rock-salt lithium bromide was studied in DFT-LDA, where its TO phonon at Γ equals 196 cm⁻¹. As measured, it has a zone-centre TO phonon of 170.9 cm⁻¹ (300 K). rock-salt RbCl (space group Fm-3m) was studied in r2SCAN+D4, where its TO phonon at Γ equals 121 cm⁻¹. Experimentally, RbCl (Fm-3m) has a zone-centre TO phonon of 116 cm⁻¹ (infrared reflectivity oscillator fit). rutile zinc fluoride was studied in DFT-LDA (remark: the highest polar mode's), where its TO phonon at Γ equals 407 cm⁻¹. Within r2SCAN+D4, rhombohedral barium orthovanadate (space group R-3m) (remark: the highest polar mode's) is found to have a TO phonon at Γ of 875 cm⁻¹. Within r2SCAN+D4, Mn3O4 (space group I41/amd) (remark: the highest polar mode's) is found to have a TO phonon at Γ of 592 cm⁻¹. B1 strontium oxide was studied in LAK, where its TO phonon at Γ equals 228 cm⁻¹. Measurements on SrO (Fm-3m) find a zone-centre TO phonon of 227 cm⁻¹. rhombohedral tetracesium lead hexabromide was studied in GGA-PBE (remark: the highest polar mode's), where its TO phonon at Γ equals 97.1 cm⁻¹. Within r²SCAN, trigonal bismuth telluroiodide (space group P3m1) (remark: the highest polar mode's) is found to have a TO phonon at Γ of 150 cm⁻¹. ilmenite magnesium titanate was studied in r2SCAN+D3 (remark: the highest polar mode's), where its TO phonon at Γ equals 720 cm⁻¹. beta-silicon carbide was studied in HSE, where its TO phonon at Γ equals 810 cm⁻¹. Measurements on it find a zone-centre TO phonon of 795 cm⁻¹ (cubic, CVD material with residual strain, Raman spectroscopy). Bi2Mo2O9 (space group P21/c) was studied in BLYP (remark: the highest polar mode's), where its TO phonon at Γ equals 888 cm⁻¹. Within revPBE, monoclinic manganese tungstate (space group P2/c) (remark: the highest polar mode's) is found to have a TO phonon at Γ of 785 cm⁻¹.